alpha-Fe; DFT (PBE); electronic density of states near the Fermi level (within about 0.2 eV) 0.936 states/eV per atom; ⟨vF⟩ 4.138 10⁵ m/s; electron spin polarization in an energy window around EF 46.72 %; max. atomic spin moment ms 2.176 μB; vs experiment: ordered moment = 2.2 μB (bcc, for Fe, 0 K, neutron diffraction)
MgGe2HfO5 (P3m1); rev-vdW-DF2 (remark: doubtful); CBM effective mass 0.72 mₑ
Co6 Fe1 Mn1 (P4/mmm), -0.8% biaxial strain in the (110) plane; MEAM (force field); mean atomic volume 11.1 Å³ per atom
Cd3 S1 Se2 (R3), +3% biaxial strain in the (0001) plane, other dimensions held; DFT (PBEsol); hole effective mass (harmonic mean over directions) 0.176 mₑ; total energy per atom referenced to zero strain 16.22 meV per atom; mean in-plane stress σ∥ (positive = tensile) 3.263 GPa
ScInGaN3 (P3m1); PET-OMAD-S (machine-learned potential); mean atomic volume 11.0 Å³ per atom
ordered Si0.25Ge0.75 (P3m1); GFN1-xTB (tight binding); mean atomic volume 23.7 Å³ per atom
Ag1 Cu2 I3 (I-4m2); WC; hole effective mass (harmonic mean over directions) 0.363 mₑ
ordered K0.6Na0.4Cl (Immm), +0.5% uniaxial strain along [010]; PET-MAD-S 1.6 (machine-learned potential); total energy per atom referenced to zero strain 0.103 meV per atom; σ (uniaxial, tension positive) 0.233 GPa